Calculated properties

[HSE12s] B20 CoSi [P213], +2.4% uniaxial strain along [110], other dimensions held: strain energy Es = 7.061 meV atom⁻¹, tension-positive uniaxial stress = 9.235 GPa
[WC] LiZrPdAl [F-43m]: hole eff. mass (directional harmonic avg.) = 0.895 m_0